Computed values

FeCl2, two-dimensional crystal, lattice fixed to that of CuCl2 by DFT-PBEsol (remark: doubtful) => electronic DOS in a window of about ±0.2 eV centered on the Fermi energy 0.998 states/eV per atom